First-principles data

1. underdense amorphous InGaZnO4 of density 4.75 g/cm³, O atom (bonded to 1 In and 2 Ga at 1.84 to 2.11 Å), defect-free, quenched sample 2: r2SCAN (remark: such values missed their lab check; a learned potential made the glass) NQCC C_Q for ¹⁷O 4.86 MHz, quadrupolar asymmetry 0.30
2. Si(100)-(2×1), with one H on each dimer atom, etch step (*Si)2(*SiH)SiH + H2O(g) + NH3(g) → (*Si)2(*SiH)Si(OH) + H2(g) + NH3(g) (H2O replacing H, with NH3 as the proton's relay), 1.18 nm² cell: transition-state theory on HSE06-D3(BJ)//r2SCAN+rVV10 (remark: r2SCAN+rVV10 missed its lab check on barriers; the saddle may be that of another motion) log10 of the surface reaction rate constant in s⁻¹ at 25 °C, from the adsorbed state -1.8, log10 of the surface reaction rate constant in s⁻¹ at 250 °C, from the adsorbed state 3.4, log10 of the surface reaction rate constant in s⁻¹ at 600 °C, from the adsorbed state 6.1
3. ilmenite phase of PbHfO3, stress-free: r2SCAN+rVV10 (remark: not checked against measurements; the ilmenite-type cell's phonons weren't tested) E − E_perovskite 329.1 meV per formula unit
4. gas-phase reaction AlMe2Cl(py) → AlMe2Cl + pyridine, py: pyridine: a collision-limit estimate on r2SCAN-D4//PBE0-D3(BJ) (remark: not checked against measurements) upper limit of log10 k∞ (k∞ in s⁻¹) at 200 °C 4.6, upper limit of log10 k∞ (k∞ in s⁻¹) at 300 °C 7.0, upper limit of log10 k∞ (k∞ in s⁻¹) at 400 °C 8.7
5. Si dangling bond (backed by two Ge and one Si) with N in place of the Si near the interface of HfO2/SiO2 on Si0.75Ge0.25(001) strained to Si, 0.6 Å into the Si0.75Ge0.25 from interface 4, the lower (001) face of Si0.75Ge0.25 against SiO2: HSE06 (remark: one site in one model) total spin magnetic moment (q = 0) 0.00 μ_B, shortest bond length of the N atom, to Si, charge state 0 1.781 Å, partial charge of the nitrogen atom from intrinsic atomic orbitals, charge state 0 -0.91 e
6. amorphous In-Ga-O with In:Ga = 1:5, O atom (neighbours Ga at 1.90 Å (which has 5 O), In at 2.12 Å (5 O), In at 2.13 Å (6 O); 2.76 Å from the defect) at an O vacancy holding one H (charge +1; as H on metal; the missing O was bonded to 1 In and 2 Ga; nearest metals Ga at 1.8 Å, In at 2.2 Å, Ga at 2.3 Å, Ga at 3.4 Å and Ga at 3.7 Å): HSE06 ΔSCF on r2SCAN geometries (remark: not checked against measurements; a learned potential made the glass; without the cell's charged background, about 0.2 eV higher per unit of positive charge) O 1s BE shift vs. mean O BE of the defect-free film -0.50 eV
7. α-quartz silicon dioxide, O self-interstitial, charge -2, C1 symmetry, local vibrational mode: the only one, mainly a stretch of Si-O, in a phonon gap: HSE06 at r2SCAN's lattice (remark: its lab check passed, but had no case like this; may lie within the host's longitudinal optical band) harmonic wavenumber for a supercell of 72 lattice sites with single-k-point sampling 939 cm-1
8. sinoite (disilicon dinitride oxide), P dopant on a Si site, charge -2, spin 1/2, about C1 symmetry, nucleus: O with 1 Si at 1.62 Å and 1 P at 1.63 Å, 1.63 Å from the atom with the most spin: r2SCAN on HSE06 geometries (remark: this charge is never the stable one) ¹⁷O quadrupolar coupling constant CQ -5.21 MHz, Voronoi atomic spin population ρ 0.062 electrons